Simulation summary

According to DFT (PBEsol), Ca4SnN4 (space group P-1) has a θ_D from elastic constants of 432.7 K. According to DFT (PBEsol), ordered Ba0.25Ca0.75O (space group #194) has a θ_D from elastic constants of 424.4 K.